Simulation summary

r²SCAN predicts that the (0001) surface plane of Mg₂IrSn (space group P6₃/mmc, No. 194) has a surface energy σ of 0.9 J/m^2.
r²SCAN gives the (001) surface of Co2CuGe2 (space group Pnma) a surface energy σ of 1.1 J/m^2.
r²SCAN predicts that the (110) surface of Fe3Al (space group Fm-3m) has a surface energy σ of 2.1 J/m^2.
r²SCAN+rVV10 gives the (101) surface plane of N₂O (space group Pnma, No. 62) a surface energy σ of 0.1 J/m^2.